The (0001) face of rhombohedral calcium hafnate (CaHfO3) (space group R-3) was studied in the study of adsorption in HSE06+D4 (starting from r²SCAN's structures), where its HSE06-D4 Ead of F equals 1.69 eV.

Within the study of adsorption in HSE06+D4 (starting from r²SCAN's structures), rhombohedral ordered Sr0.5Ca0.5HfO3(0001) (space group R-3) is found to have a HSE06-D4 Ead of F of 1.56 eV.

trigonal Ca3Lu2O6(0001) (space group P-3m1) was studied in the study of adsorption in HSE06+D4 (starting from r²SCAN's structures), where its HSE06-D4 Ead of F equals 2.23 eV.

triclinic BaAl2ZrO6(001) (space group P-1) was studied in the study of adsorption in HSE06+D4 (starting from r²SCAN's structures), where its HSE06-D4 Ead of F equals 2.35 eV.